Computed values

LC-ωPBE-D3(BJ)/SMD//B3LYP-D4 run on Ge-H oxidation of GeH(GeH3)2-H (Ge cluster model) by H2O2(aq), 2 further explicit waters, etchant at 1 mol/L, one-step oxidation (remark: this method missed its lab check) finished: Gibbs energy of the reactant complex relative to the separated reactants (25 °C) = 24.6 kJ/mol, Gibbs energy of the transition state relative to the separated reactants (Ge-O forms, H-O forms, Ge-H breaks, O-O breaks and 3 H transfers, 25 °C) = 181.8 kJ/mol, Gibbs energy of the product complex relative to the separated reactants (25 °C) = -338.7 kJ/mol